When potassium niobium tin oxide (K2NbSnO6) in Fm-3m, cubic is calculated with HISS, the D(E) averaged from about 0.4 eV below to about 0.4 eV above E_F is 0.397 states/eV per atom.

When tantalum iron lead oxide (TaFe2Pb3O9) in P-3m1, trigonal is calculated with HSE06, the D(E) averaged from about 0.4 eV below to about 0.4 eV above E_F is 0.094 states/eV per atom, the near-E_F spin polarization is 99.37 % and the largest local magnetic moment (spin contribution) is 3.960 Bohr magnetons.

We ran HSE06 on substitutional manganese on the chromium site (Mn_Cr) (next to 8 Cr) in V-Cr compound V3Cr4 in R-3, rhombohedral (1 out of 16) and found that its D(E) averaged from about 0.4 eV below to about 0.4 eV above E_F is 0.572 states/eV per atom.

When CaCuAl in I4/mmm is calculated with r²SCAN, the D(E) averaged from about 0.4 eV below to about 0.4 eV above E_F is 0.343 states/eV per atom.